At the PBE+D3(BJ) level, Sn$_{4}$S$_{5}$Te$_{3}$ in Cm (biaxial ε$_{∥}$ = +3%, (100) plane) shows a calculated bandgap of 0.00 eV.
According to PBEsol, Ge3Si3N8 in Pm (-2% uniaxial strain along [001]) has a calculated bandgap of 3.33 eV.
At the LDA level, Hg$_{2}$Cd$_{4}$STe$_{5}$ in P3m1 (uniaxial strain ∥ [0001]: +1%) shows a calculated bandgap of 0.00 eV.
At the LDA level, ScZn$_{2}$CuSe$_{4}$ in I$\bar{4}$2m (keeping the CuZn$_{2}$AlSe$_{4}$ lattice) shows a calculated bandgap of 1.47 eV.
At the PBE level, platinum monobismuthide in P6$_{3}$/mmc (keeping the PtSn lattice) shows a calculated bandgap of 0.00 eV. As measured, unstrained PtBi (B8_1, P63/mmc) has a band gap of 0 eV (a metal, no gap).
At the HSE06@PBE level, Hf$_{2}$SrBaO$_{6}$ in Fm$\bar{3}$m shows a calculated bandgap of 5.46 eV.
According to LDA, ReMoS$_{4}$ in Cm (uniaxial strain ∥ [010]: +2.4%) has a calculated bandgap of 0.00 eV.
At the LDA level, Y$_{2}$GeSiO$_{7}$ in Cm shows a calculated bandgap of 4.20 eV.
At the TASK level, Mg3CdO4 in Pm-3m (at 6 GPa) shows a calculated bandgap of 2.98 eV.
According to PBE, Ni$_{3}$Pd$_{3}$Na$_{2}$Ge$_{4}$ in P6/mmm (uniaxial strain ∥ [0001]: +1%) has a calculated bandgap of 0.00 eV.
According to GFN1-xTB (tight binding), NaMo3Se3 in P63/m (-0.5% biaxial strain in the (11-20) plane) has a calculated bandgap of 0.00 eV.
At the HSE03 level, a sheet of Sn2SSe (remark: doubtful: the k-points may have missed a band edge, or a crossing of bands) shows a calculated bandgap of 1.27 eV.
According to PBE, WSnLi$_{2}$O$_{6}$ in P4/m (external pressure of 5 GPa) has a calculated bandgap of 2.28 eV.
At the PW91 level, GaAl3Te4 in I-42m shows a calculated bandgap of 0.00 eV.
According to PBE, Al$_{4}$Sb$_{3}$As in P$\bar{4}$3m has a calculated bandgap of 0.80 eV.
According to PBEsol, Co$_{6}$MgGe$_{3}$Si$_{3}$ in P$\bar{6}$m2 has a calculated bandgap of 0.00 eV.